Computed values

At the HSE06 level, tetragonal VRh$_3$Ga$_2$ (#123) shows a formation energy of -0.77 eV/atom.
According to HSE03+SOC, In4NSb3 (Pmm2) has a density of states within about 0.2 eV of the Fermi level of 0.074 states/eV per atom.